r2SCAN+rVV10 run on hydroxylated (101) surface of α-cristobalite SiO2, 4.9 OH nm⁻², all single silanols, reaction O-Sn(NMe2)3* → O-Sn(NMe2)(NMeCH2)* + HNMe2 (hydrogen transfer between ligands; following O-H* + Sn(NMe2)4 → O-Sn(NMe2)3* + HNMe2; the grafted Sn is bonded to one O of the surface), 1.63 nm² cell (remark: not checked against measurements; a lower path may exist) finished: activation barrier = 1.94 eV